Computed values

CuCoPdO₄ [Imma]; r2SCAN+U; rms displacement at 298 K (Pd, a): 0.055 Å; rms displacement at 298 K (Pd, b): 0.051 Å; rms displacement at 298 K (Pd, c): 0.053 Å; rms displacement at 298 K (O, a): 0.067 Å; rms displacement at 298 K (O, b): 0.067 Å; rms displacement at 298 K (O, c): 0.067 Å
Pd9Si2 [Pnma]; DFT (r2SCAN); rms displacement at 298 K (Pd, a): 0.083 Å; rms displacement at 298 K (Pd, b): 0.084 Å; rms displacement at 298 K (Pd, c): 0.084 Å; rms displacement at 298 K (Si, a): 0.101 Å; rms displacement at 298 K (Si, b): 0.102 Å; rms displacement at 298 K (Si, c): 0.075 Å
SrRu₂O₆ [P6₃/mcm]; DFT (r2SCAN); rms displacement at 298 K (Sr, c): 0.080 Å; rms displacement at 298 K (Sr, perpendicular to c): 0.092 Å; rms displacement at 298 K (Ru, c): 0.081 Å; rms displacement at 298 K (Ru, perpendicular to c): 0.067 Å; rms displacement at 298 K (O, c): 0.100 Å; rms displacement at 298 K (O, perpendicular to c): 0.090 Å
HoScS3 [Pnma]; DFT (r2SCAN); rms displacement at 298 K (Ho, a): 0.079 Å; rms displacement at 298 K (Ho, b): 0.123 Å; rms displacement at 298 K (Ho, c): 0.097 Å; rms displacement at 298 K (Sc, a): 0.081 Å; rms displacement at 298 K (Sc, b): 0.087 Å; rms displacement at 298 K (Sc, c): 0.091 Å
α-Li₅GaO₄; DFT (r2SCAN); rms displacement at 298 K (Li, a): 0.102 Å; rms displacement at 298 K (Li, b): 0.101 Å; rms displacement at 298 K (Li, c): 0.103 Å; rms displacement at 298 K (Ga, a): 0.067 Å; rms displacement at 298 K (Ga, b): 0.070 Å; rms displacement at 298 K (Ga, c): 0.069 Å
Ba₂CaWN₄ [Fddd]; DFT (r2SCAN); rms displacement at 298 K (Ba, a): 0.101 Å; rms displacement at 298 K (Ba, b): 0.090 Å; rms displacement at 298 K (Ba, c): 0.114 Å; rms displacement at 298 K (Ca, a): 0.105 Å; rms displacement at 298 K (Ca, b): 0.092 Å; rms displacement at 298 K (Ca, c): 0.079 Å
monoclinic TiO; r2SCAN+U; rms displacement at 298 K (Ti, a): 0.058 Å; rms displacement at 298 K (Ti, b): 0.059 Å; rms displacement at 298 K (Ti, c): 0.062 Å; rms displacement at 298 K (O, a): 0.067 Å; rms displacement at 298 K (O, b): 0.068 Å; rms displacement at 298 K (O, c): 0.066 Å
Pt2AlCrO8 [Immm]; DFT (r2SCAN); rms displacement at 298 K (Pt, a): 0.039 Å; rms displacement at 298 K (Pt, b): 0.048 Å; rms displacement at 298 K (Pt, c): 0.043 Å; rms displacement at 298 K (Al, a): 0.056 Å; rms displacement at 298 K (Al, b): 0.064 Å; rms displacement at 298 K (Al, c): 0.057 Å